DFT results

orthorhombic SbAsTe3 (Pnma, no. 62), substitutional I on the Te site (ITe) (next to 1 As and 2 Sb), site fraction 1/24 | rVV10 (remark: doubtful) | substitution energy: -0.4 eV